First-principles data

[ωB97M-V//r2SCAN+rVV10] ZrCl4/monoclinic WO3(001) adsorption system, bare surface, adsorbed as the whole molecule, 0.92 per square nanometre (remark: not checked against measurements): E_ads (negative for stable adsorption) = -1.57 eV